First-principles data

When Hg4SSe2Te (space group Cm) is calculated with DFT (PBEsol), the mean distance from the Hg site to its 6 nearest neighbours is 3.125 Å.